Crystal & Space group & System & Method & Remark & E$_{rel}$ (reference: P3m1 ordering, 7% unlike pairs) [meV atom⁻¹] \\
\hline
ordered WSe$_{0.5}$Te$_{1.5}$ & No. 187 & P3m1 site ordering, fraction of unlike pairs = 0% & r²SCAN+rVV10 & doubtful: it includes the strain energy of another functional's geometry & 2.129 \\
Mo$_{2}$W$_{2}$TaC$_{5}$ & No. 156 & P3m1 site ordering, fraction of unlike pairs = 20% & PET-OMat-S (machine-learned potential) & - & -0.626 \\